DFT results

r2SCAN meta-GGA gives Mn substituting for Ni at the Σ5 (210)[001] symmetric tilt grain boundary in NiAl with the CsCl structure (Ni substitutional site, 0.3 Å off the boundary plane, 1 solute/0.73 nm²) (remark: not checked against measurements) a segregation energy relative to a substitutional site in bulk NiAl (negative = favorable segregation) of -0.54 eV.
DD-PBE0 on HSE06 geometries predicts that a S-for-O substitution in cassiterite (tin(IV) oxide) (charge +1, spin 1/2, about C2v symmetry, nucleus: Sn with 5 O at 1.91 to 2.08 Å and 1 S at 2.36 Å, 2.36 Å from the atom with the most spin) (remark: this charge is never the stable one; the isotropic part lacks core polarization) has a ¹¹⁹Sn isotropic hyperfine parameter of 109 MHz and an anisotropic part (A∥ − a)/2 of the ¹¹⁹Sn hyperfine interaction of 3.93 MHz.
harmonic transition-state theory on RPBE//rev-vdW-DF2 gives the reaction Mo(CH2CHCH2)Cp(CO)2* → Mo(cyclo[CCHCHCHCH])(CH2CHCH2)(CO)2* + H* on Mo(110) precovered with 4.6 O per nm² (supercell area of 1.75 nm²) (remark: the barrier may be too high, as the path starts above the reactants' lowest state; may be too fast, as any rise to the separated fragments isn't counted) a log10 k_f(200 °C) in s⁻¹ of -6.8, a log10 k_f(300 °C) in s⁻¹ of -3.4 and a log10 k_f(400 °C) in s⁻¹ of -1.1.
r2SCAN with semicore states predicts that an O atom (bonded to 2 Ga at 1.78 to 1.80 Å) in a-In–Ga–Zn–O with cation ratio In:Ga:Zn = 1:4:1 (defect-free quenched configuration #6) (remark: such values missed their lab check; a learned potential made the glass) has a ¹⁷O quadrupole coupling constant (C_Q) of -5.31 MHz.
DFT-LDA gives layered hexagonal GaN alloyed with Mg and Ge (4.17% and 4.17% of the cation sublattice, respectively), flat layers imposed (zero external stress, random alloy modelled by one Ga44Mg2Ge2N48 SQS) (remark: not checked against measurements) a lattice parameter a of 3.287 Å and a c lattice parameter of 4.644 Å.
B3LYP-D4/C-PCM predicts that the third transition state in the aqueous cleavage of the Si-N bond of Si(NH2)2(OH)-NHSiH3 (a cluster model of silicon nitride) by HF2⁻ (no further explicit waters, etchant at 1 mol/L, associative path; at this point: Si-N breaks) has a distance between the central Si and the leaving N of 2.391 Å and an imaginary frequency magnitude of 136 cm-1.
HSE06 on r2SCAN geometries predicts that an In atom (bonded to 4 O; to 6 O without the defect; 2.64 Å from the defect) at an O vacancy with two H 4.1 and 4.2 Å away (charge 0; as two H on metals; the missing O was bonded to 4 In; the metals nearest to the vacant site are In at 2.3 Å, In at 2.6 Å, In at 2.6 Å, In at 2.8 Å and Zn at 3.0 Å) in In-Zn-O in the amorphous phase (In:Zn at. ratio 1:2) (remark: such values missed their lab check, which had only other elements; a learned potential made the glass) has a ¹¹⁵In C_Q of 251 MHz.
HSE06 hybrid DFT predicts that a Ti-for-Mg substitution in magnesium monoxide (N↑ − N↓ equivalent to 1 μB at q = +1 and 2 μB at q = 0) (remark: such energies were too low in their lab check) has a photon energy of vertical emission on electron capture at charge +1, if radiative of 0.27 eV, a vertical photoionization energy for electron emission from charge state 0 of 2.89 eV, an E_em for hole capture at q = 0 (vertical, if radiative) of 3.65 eV and a vertical optical ionization energy, hole to the valence band, initial charge state +1 of 6.27 eV.
HSE06 ΔSCF on r2SCAN+rVV10 geometries predicts that an O atom (in C3H8O2V; bonded to C and V; accepting an H bond from O) of the adsorbed product of the step O-VO(OiPr)2* → O-VHO(OiPr)* + Me2C=O (earlier: VO(OiPr)3 binds at O-H and loses OiPr as iPrOH) on α-cristobalite SiO2(101) slab with single (Q3) silanols at a coverage of 4.9 nm⁻² (coverage 0.61 × 10¹⁴ cm⁻²) (remark: its lab check passed, but had no case like this; the product may have lower forms) has a binding energy E_b of the oxygen 1s level with respect to the vacuum level of the surface without adsorbates (calibrated to one measured line) of 537.71 eV and an O 1s core-level shift with respect to the substrate line of -0.24 eV.
r2SCAN+rVV10 gives a freestanding (101)-oriented tetragonal Hf0.5Zr0.5O2 (P42/nmc) thin film with a thickness of 6 cation layers (indexed on a 3.6 × 3.6 × 5.2 Å cell, Hf and Zr in alternate planes, 1×2 cell, bare, doped with 2 Y for Hf and 1 O vacancy per 90 Å² cell, dopants in the second cation layer at the face with the lower vacuum level before doping) (remark: not checked against measurements; the k-mesh can miss a band edge) a surface ionization energy, face with the higher undoped-film vacuum level of 7.30 eV, an ionisation energy at the face with the lower vacuum level before doping of 6.95 eV, an EA on the side with the higher vacuum level before dopant incorporation of 2.82 eV, an electron affinity at the face with the lower vacuum level before doping of 2.47 eV and a calculated bandgap energy (counting any surface states) of 4.5 eV.
PBE0-D3(BJ) on r2SCAN+rVV10 geometries predicts that the reaction Si-H + NH3 → Si-NH2 + H2 of one molecule with one Si-H bond in hydrogenated amorphous silicon (a-Si:H) containing 10% hydrogen (H12Si108 supercell) (one 1.51 Å Si–H bond chosen for a low-energy product, attacked Si bonded to 1 H and 3 Si, leaving H bonded to 1 Si) (remark: barely checked against measurements; a learned potential made the glass; some cells of the glass have a lower form; probably about 0.2 eV too low, to judge by coupled cluster on molecules; the highest of 2 saddles) has a transition state energy E_TS (referenced to the free gas and pristine glass) of 0.79 eV.
rev-vdW-DF2 predicts that the TS geometry for migration of atomic nitrogen into the Al3Ta(110) surface terminated by Al (Γ_N = 4.3 nm⁻² (3 atoms per cell), only the most weakly bound adatom displaced, between the most stable site 0–2.15 Å deep and the most stable site 2.15–5 Å deep) has a N vib. freq. (fixed host, lower of 2 modes ⊥ to path) of 597 cm-1 and a higher frequency of the two N modes orthogonal to the reaction coordinate in a rigid host of 617 cm-1.